Simulation summary

* HNMe2 adsorbed on AlN(10-10), with one OH on each top Al and one H on each top N, molecularly adsorbed at 1.08 per nm²: r2SCAN+rVV10 (remark: the surface is metastable, as it has a lower form) shortest hydrogen bond (O-H···N, from the surface's H to the acceptor) 1.71 Å
* HNMe2 adsorbed on Si(111), with one OH on each top Si atom, molecularly adsorbed at 0.87 per nm²: r2SCAN+rVV10 (remark: an idealized termination) shortest hydrogen bond (O-H···N, from the surface's H to the acceptor) 1.50 Å
* HNMe2 adsorbed on GaN(10-10), with one NH2 on each top Ga and one H on each top N, coverage 1.01 per nm², intact: r2SCAN+rVV10 shortest hydrogen bond (N-H···N, from the adsorbate's H to the acceptor) 2.10 Å, largest change in N-H bond length on adsorption 0.010 Å